hexagonal BaMg6Zn4 (space group P-6m2), Sn on the Zn site (8-fold site), 1 in 12
functional: DFT-r2SCAN
energy of substitution: -0.60 eV

monoclinic LuScTa2O8 (space group P2)
functional: MACE-MPA-0+D3(BJ) (machine-learned potential)
enthalpy of formation: -3.46 eV per atom

tetragonal Sc4PdGa3(110) (space group P4/mmm), 4.7 Å film
functional: DFT-PBEsol
WF: 3.71 eV

orthorhombic ordered Mg0.2Hg0.8S0.2Te0.8 (space group Imm2)
functional: DFT-PBEsol
lowest ω_opt(Γ) (< 0 if imaginary): 13.88 cm⁻¹

Ti2NAs (space group R3m), neutral Ti vacancy (site 1 of 2), 28-atom cell, from the pure elements
functional: DFT-r2SCAN
defect formation energy: 3.81 eV

Y2ScAlN4 (space group I-4), neutral Al vacancy, 40-atom cell
functional: OFR2
calculated largest gap near E_F: 2.106 eV
calculated gap between the highest occupied and lowest unoccupied levels: 0.000 eV

MoMn2Al (space group Fm-3m), (110) surface, 6.2 Å film
functional: DFT-r2SCAN
remark: doubtful
total magnetic moment per atom: 1.55 μ_B/atom

orthorhombic Mg2Ag5Cu (space group Pbam)
functional: DFT-r2SCAN
lattice constant a: 5.756 Å
unit cell dimension b: 11.36 Å
unit cell dimension c: 4.094 Å